gas-phase reaction BH2I → BH2 + I / PBE0-D3(BJ) / r(B-I), leaving ligand, reactant geometry: 2.100 Å / summed Wiberg-Mayer bond order to the departing ligand: 1.42 / relaxed force constant of the bond that breaks: 244 N/m / net Bader charge on the leaving group in the reactant: -0.35 e / unrelaxed electronic dissociation energy: 401 kJ mol⁻¹